Simulation summary

SiHF adsorbed on the (131) surface of C54-phase TiSi2 with mixed Si/Ti termination (lattice parameters a < b < c) / rev-vdW-DF2 (remark: some starts fell apart, so it may be short-lived) / shortest bond from adsorbate Si to surface Si: 2.34 Å / d_min(Si–Ti), adsorbate Si to surface Ti: 2.63 Å / d_min(H–Ti), adsorbate H to surface Ti: 1.91 Å / internal F-Si bond length of the adsorbate: 1.63 Å / internal Si-H bond length of the adsorbate: 1.66 Å
SiClF2 adsorbed on Si-terminated ZrSi2(021) (axes c < a < b) / rev-vdW-DF2 / shortest bond from adsorbate Si to surface Si: 2.30 Å / d_min(Cl–Zr), adsorbate Cl to surface Zr: 2.98 Å / internal F-Si bond length of the adsorbate: 1.60 Å / internal Si-Cl bond length of the adsorbate: 2.10 Å
SiCl(ads) on Si-terminated MoSi2(112), tetragonal phase / rev-vdW-DF2 (remark: the surface itself rearranges) / shortest bond from adsorbate Si to surface Si: 2.38 Å / d_min(Si–Mo), adsorbate Si to surface Mo: 2.64 Å / internal Si-Cl bond length of the adsorbate: 2.09 Å
SiH adsorbed on Si-terminated tetragonal WSi2(112) / rev-vdW-DF2 / shortest bond from adsorbate Si to surface Si: 2.29 Å / d_min(Si–W), adsorbate Si to surface W: 2.54 Å / internal Si-H bond length of the adsorbate: 1.50 Å
SiH3SiHSiH3 adsorbed on Ni/Si-terminated NiSi(111) precovered with 1.9 (Cp) per nm², 1.54 nm² cell / rev-vdW-DF2 / shortest bond from adsorbate Si to surface Si: 2.37 Å / d_max(Si-H) within the adsorbate: 1.51 Å / d_max(Si-Si) within the adsorbate: 2.36 Å
SiOCH3 adsorbed on Si-terminated NbSi2(10-12) / rev-vdW-DF2 / shortest bond from adsorbate Si to surface Si: 2.43 Å / d_min(Si–Nb), adsorbate Si to surface Nb: 2.65 Å / internal C-H bond length of the adsorbate: 1.10 Å / internal C-O bond length of the adsorbate: 1.44 Å / internal O-Si bond length of the adsorbate: 1.65 Å